Computed values

Crystal & Theory & Remark & Result \\
\hline
a vacancy of Se in free-standing monolayer 2H-MoSe2 & HSE06 hybrid DFT & not checked against measurements & formation energy for q = 0 with μ_Se = E(bulk Se) 2.86 eV; formation energy of the neutral defect under Mo-rich conditions 1.71 eV; formation energy of the neutral defect under Se-rich conditions 2.86 eV \\
HN(CH$_{3}$)$_{2}$ adsorbed on the N-terminated (10$\bar{1}$1) surface of ε-TaN & rev-vdW-DF2 & - & adsorption zero-point energy difference, adsorbed minus free state 0.08 eV; net adsorbate charge (Bader partitioning of the electron density) 0.04 e; ΔΦ upon adsorption (1 adsorbate per 1.12 nm²) -0.87 eV; wavenumber of the stiffest harmonic adsorbate mode 3263 1/cm \\